First-principles data

BaTl₂O₄ in Cmcm, +0.5% uniaxial strain along [001] by r²SCAN => distance from Ba to its farthest first-shell neighbor 3.006 Å, average strain perpendicular to the loading direction -0.198 %
BaAg₂GeS₃Se in P2₁ by HSE => ΔHf -0.89 eV atom⁻¹